We ran r²SCAN on Sn at the Σ3 STGB (boundary plane (111), tilt axis [1-10]) in bcc Mo (replacing Mo, 2.91 solute atoms per nm²) and found that its shortest Sn-Mo distance is 2.89 Å, its Bader charge of the Sn solute is -0.18 e and its expansion normal to the boundary, relative to the clean one is 0.12 Å.